First-principles data

compound	symmetry	case	functional	remark	result
holmium platinum antimonide (HoPtSb)	F-43m	holes	r2SCAN + spin-orbit coupling	The undoped crystal's own electrons and holes change the coefficient by 10 μV/K or more up to 10¹⁹ per cm³ at 600 K and up to 10¹⁹ at 900 K, and the second set's often at heavier doping and lower temperature too. Those values hang on the gap, and on giving electrons and holes the same relaxation time. In the DFT code and without spin-orbit coupling, HSE06 gives these bands a gap of 0.74 eV	Seebeck coefficient at 300 K (doping 1e+18 per cm³) 342 μV/K; Seebeck coefficient at 300 K (doping 1e+19 per cm³) 169 μV/K; Seebeck coefficient at 300 K (doping 1e+20 per cm³) 56 μV/K
ordered ZnSn0.5Si0.5As2	I-42m	holes	HSE06 + spin-orbit coupling	-	Seebeck coefficient at 300 K (doping 1e+18 per cm³) 378 μV/K; Seebeck coefficient at 300 K (doping 1e+19 per cm³) 217 μV/K; Seebeck coefficient at 300 K (doping 1e+20 per cm³) 105 μV/K; Seebeck coefficient at 300 K (doping 1e+21 per cm³) 39 μV/K
C2H6KN4O4P	Fdd2	holes	r2SCAN + spin-orbit coupling	The holes are so heavy that they may hop rather than move in bands, which the calculation assumes	Seebeck coefficient at 300 K (doping 1e+18 per cm³) 785 μV/K; Seebeck coefficient at 300 K (doping 1e+19 per cm³) 587 μV/K; Seebeck coefficient at 300 K (doping 1e+20 per cm³) 388 μV/K; Seebeck coefficient at 300 K (doping 1e+21 per cm³) 189 μV/K
rubidium silver fluoride (RbAgF3)	I4/mcm	holes	r2SCAN + spin-orbit coupling	The undoped crystal's own electrons and holes change the coefficient by 10 μV/K or more up to 10²¹ per cm³ at 300 K, up to 10²¹ at 600 K and up to 10²¹ at 900 K, and the second set's often at heavier doping and lower temperature too. Those values, of which some even have their sign reversed, hang on the overlap, and on giving electrons and holes the same relaxation time. r2SCAN can close a real gap. HSE06 gives these bands no gap	Seebeck coefficient at 300 K (doping 1e+18 per cm³) -9 μV/K; Seebeck coefficient at 300 K (doping 1e+19 per cm³) -9 μV/K; Seebeck coefficient at 300 K (doping 1e+20 per cm³) -9 μV/K; Seebeck coefficient at 300 K (doping 1e+21 per cm³) -2 μV/K